According to r2SCAN, cubic Cu<sub>3</sub>Ta<sub>4</sub>O<sub>12</sub> (copper tantalum oxide) in #204 (remark: the magnetic order is undecided) has a maximum magnetic moment on an individual atom of 0.28 μB, a spontaneous magnetization of 0.05 T, an abs(P(E<sub>F</sub>)) of 100 % and an energetic preference for ferromagnetism over the lowest-lying alternative ordering of 1 meV per magnetic atom. According to HSE06, triclinic Cu<sub>2</sub>Ta<sub>4</sub>O<sub>11</sub> (copper tantalum oxide) in #2 has a computed E<sub>g</sub> (direct) of 2.32 eV.